Calculated properties

| Formula | Space group | System | Functional | Remark | Surface energy [J m⁻²] |
|---|---|---|---|---|---|
| IrRh2 | I41/amd | (001) surface, 22.8 Å film | HSE06 | doubtful: it includes the strain energy of another functional's geometry | 3.16 |